Computed values

DD-PBE0 on HSE06 geometries predicts that Al on Sn's site next to N on O's site in rutile SnO2 [P42/mnm] (charge -1, spin 1/2, about C2v symmetry) has a N↑ − N↓ summed over all Al atoms of -0.01 electrons, a N↑ − N↓ summed over all N atoms of 0.94 electrons, a N↑ − N↓ summed over all O atoms of 0.08 electrons and a N↑ − N↓ summed over all Sn atoms of -0.01 electrons.